Within GLLB-SC, a free-standing 2D crystal of Pb$_3$SnS$_2$Se$_2$ is found to have a calculated direct gap E$_g$,dir of 2.632 eV.
Within HSE06@PBE, ordered Hf$_{0.75}$Zr$_{0.25}$O$_2$ (Pmm2, no. 25) (-1.6% (100) biaxial strain) is found to have a calculated direct gap E$_g$,dir of 6.437 eV.